Calculated properties

At the N12 level, Li2MgGeSe4 in I-42m, #121 shows a computed band gap Eg of 1.75 eV. According to DFT (PBEsol), MoTa3N2 in P3m1, #156 has a computed band gap Eg of 0.00 eV. According to GLLB-SC, Te2SeSO8 in Cm, #8 (-2.4% uniaxial deformation along [100]) has a computed band gap Eg of 4.90 eV. According to rev-vdW-DF2, ordered SnS1.5Se0.5 in P-1, #2 (under biaxial strain of -1.2% in the (001) plane) has a computed band gap Eg of 0.48 eV.